Simulation summary

compound  symmetry  system  theory  sum of In atomic spin populations [electrons]  sum of Na atomic spin populations [electrons]  sum of P atomic spin populations [electrons]
zinc-blende InP  F-43m  Na on In's site, charge -1, spin 1/2, about C3v symmetry  DD-PBE0 on HSE06 geometries  0.01  0.05  0.94